DFT results

compound & symmetry & case & functional & result & observed \\
\hline
ZrWRe2N6 & C2221 & no spin & DFT (r2SCAN) & ρ 10.63 g/cm3; cohesive energy per atom 6.47 eV/atom & - \\
RaZrSe3 & P63/mmc & - & r2SCAN+rVV10 & ρ 6.32 g/cm3; ΔE vs. competing phases 22 meV per atom; cohesive energy per atom 5.04 eV/atom; density of states at the Fermi energy 0.03 per eV per atom & - \\
Ba1 F10 Mg3 Pb1 & C2/m & - & DFT (r2SCAN) & ρ 5.23 g/cm3; ΔE vs. competing phases 10 meV per atom; cohesive energy per atom 4.90 eV/atom & - \\
Ca1 Ge2 Zn2 & C2/m & - & DFT (r2SCAN) & ρ 5.49 g/cm3; cohesive energy per atom 2.94 eV/atom; density of states at the Fermi energy 0.193 per eV per atom & - \\
Bi2 Hg3 O6 & R$\bar{3}$c & - & r2SCAN+rVV10 & ρ 8.20 g/cm3; ΔE vs. competing phases 117 meV per atom; cohesive energy per atom 2.96 eV/atom & - \\
Al3 Ir5 & P4/mmm & - & DFT (r2SCAN) & ρ 15.76 g/cm3; ΔE vs. competing phases 161 meV per atom; cohesive energy per atom 6.42 eV/atom; density of states at the Fermi energy 0.67 per eV per atom & - \\
Rb3AgAu3 & Cmcm & - & r2SCAN+rVV10 & ρ 7.36 g/cm3; ΔE vs. competing phases 28 meV per atom; cohesive energy per atom 2.62 eV/atom; density of states at the Fermi energy 0.24 per eV per atom & - \\
K1 N2 Nb1 & I$\bar{4}$2d & - & SCAN & ρ 3.66 g/cm3 & - \\
LaSbSiO6 & P21/m & - & DFT (r2SCAN) & ρ 5.28 g/cm3; ΔE vs. competing phases 159 meV per atom; cohesive energy per atom 5.70 eV/atom & - \\
Ca5 Sb4 Zr2 & P$\bar{4}$m2 & - & DFT (r2SCAN) & ρ 4.40 g/cm3; ΔE vs. competing phases 50 meV per atom; cohesive energy per atom 3.92 eV/atom; density of states at the Fermi energy 0.14 per eV per atom & - \\
Bi1 Cs4 Dy3 S8 & R$\bar{3}$m & - & DFT (r2SCAN) & ρ 5.23 g/cm3; ΔE vs. competing phases 0 meV per atom & - \\
ordered GeTe$_{0.8}$Se$_{0.2}$ & R3m & - & r2SCAN+rVV10 & ρ 6.01 g/cm3; ΔE vs. competing phases 40 meV per atom; cohesive energy per atom 3.35 eV/atom & - \\
Co3 Ni2 & R$\bar{3}$m & - & DFT (r2SCAN) & ρ 9.17 g/cm3; ΔE vs. competing phases 31 meV per atom; cohesive energy per atom 4.69 eV/atom; density of states at the Fermi energy 0.89 per eV per atom & - \\
Cu$_2$S (copper(I) sulfide) & Pn$\bar{3}$m & - & r2SCAN+rVV10 & ρ 4.53 g/cm3; ΔE vs. competing phases 146 meV per atom; cohesive energy per atom 3.86 eV/atom & Cu2S (chalcocite, P21/c): density = 5.6 g/cm³ (293 K); Cu2S (phase not stated): cohesive energy = 3.55 eV per atom (heats of formation) \\
TaNbSiTe4 & P21/c & - & r2SCAN+rVV10 & ρ 7.40 g/cm3; ΔE vs. competing phases 4 meV per atom; cohesive energy per atom 4.78 eV/atom & - \\
Al1 Ge8 Sb1 & Pmn2$_1$ & - & r2SCAN+rVV10 & ρ 5.08 g/cm3; ΔE vs. competing phases 29 meV per atom; cohesive energy per atom 3.92 eV/atom & - \\
InSbS3 & R3m & - & r2SCAN+rVV10 & ρ 4.74 g/cm3; ΔE vs. competing phases 54 meV per atom; cohesive energy per atom 3.42 eV/atom & - \\
ZrTiInC & P63mc & - & DFT (PBEsol) & ρ 6.77 g/cm3; ΔE vs. competing phases 33 meV per atom; density of states at the Fermi energy 0.28 per eV per atom & - \\
As1 Li1 Si1 Te1 & Pca2$_1$ & - & DFT (r2SCAN) & ρ 3.92 g/cm3; ΔE vs. competing phases 46 meV per atom; cohesive energy per atom 3.33 eV/atom & - \\
Cs2 Sb1 & Pnma & - & r2SCAN+rVV10 & ρ 4.54 g/cm3; cohesive energy per atom 2.07 eV/atom & - \\
Al1 As1 Be1 Te1 & R3m & - & DFT (r2SCAN) & ρ 4.33 g/cm3; ΔE vs. competing phases 17 meV per atom & - \\
Cu4 Ge1 Pb3 & I4/mmm & - & DFT (r2SCAN) & ρ 10.08 g/cm3; ΔE vs. competing phases 73 meV per atom; cohesive energy per atom 3.42 eV/atom; density of states at the Fermi energy 0.36 per eV per atom & - \\
Co1 Ru1 Si2 & P2$_1$ & - & DFT (r2SCAN) & ρ 7.47 g/cm3; cohesive energy per atom 5.64 eV/atom & - \\
Ga1 Na1 Te2 & Cmc2$_1$ & - & DFT (r2SCAN) & ρ 4.47 g/cm3; ΔE vs. competing phases 30 meV per atom; cohesive energy per atom 2.81 eV/atom & - \\